Simulation summary

r2SCAN-L predicts that Na2Te2AsPO10 [P1] (remark: doubtful: it includes the strain energy of another functional's geometry) has an E_f of -1.61 eV per atom. HSE06 predicts that a neutral vacant P site (Va_{P}) (site 1 of 5) in Al2As2Ga5P5 [Cm, monoclinic] (28-atom cell) has a calculated maximum bandgap in the neighbourhood of the Fermi energy of 0.530 eV and a calculated highest occupied to lowest unoccupied eigenvalue gap of 0.000 eV. mBEEF predicts that Pd5Se2 [C2/c, monoclinic] (remark: doubtful: it includes the strain energy of another functional's geometry) has an E_f of -0.19 eV per atom. HISS predicts that a neutral vacant Ag site (Va_{Ag}) (site 3 of 3) in Ag5BiSc6 [Immm, orthorhombic] (24-atom cell) has an electronic DOS in a window of about ±0.4 eV centered on the Fermi energy of 0.528 states/eV per atom. r²SCAN gives the (110) surface of TiV2 [I4/mmm] (6.4 Å film) a γ_surf of 2.39 J/m². MACE-MPA-0+D3(BJ) (machine-learned potential) gives ordered Hf0.25Zr0.75S2 [P2/m, monoclinic] an E_f of -1.65 eV per atom. HSE06 gives neutral Ga on the Sb site (Ga_{Sb}) (site 4 of 4) in As2GaIn5Sb4 [P1, triclinic] (36-atom cell) a calculated highest occupied to lowest unoccupied eigenvalue gap of 0.000 eV. HISS+SOC predicts that a β-rubidium silanide(100) slab (13.8 Å film) has an ionization potential of 5.15 eV. r²SCAN predicts that an Al4Co5Cr(101) slab [P4/mmm, tetragonal] (11.1 Å film) (remark: doubtful) has a vacuum work function of 4.06 eV. GGA-PBEsol predicts that La substituting for Ta in C15 TaCo2 [Fd-3m] (1 in 8) has an electronic DOS in a window of about ±0.4 eV centered on the Fermi energy of 1.310 states/eV per atom, a near-EF spin polarization of -6.84 %, a net magnetic moment of the simulation cell (spin only) of 2.696 μ_B and a maximum site-projected spin moment of 0.199 μ_B. GAM gives a (11-20) film of Rb3HCl2 (about 9 Å thick ({110} on the underlying cubic axes), with K for the outermost Rb) an electron affinity χ of 1.11 eV. GGA-PBEsol predicts that a Cu2MgY(110) slab [Fm-3m, cubic] (11.6 Å film) has an electronic DOS in a window of about ±0.2 eV centered on the Fermi energy of 0.781 states/eV per atom.